Simulation summary

DFT-HSE06 gives a 2D form of InCrS$_3$ an electron affinity of 4.62 eV.